Computed values

DFT-r2SCAN gives the (10-10) surface of NiSc7Cl12 [R-3] (ending in Cl over Cl, Cl, half a plane of Sc, ScCl, Cl, ScCl and NiSc) a computed surface bandgap E_g of 0.25 eV.

DFT-r2SCAN gives hollandite-type AgMn4O8(100) surface (terminated by Ag over O) a work function Φ of 4.49 eV.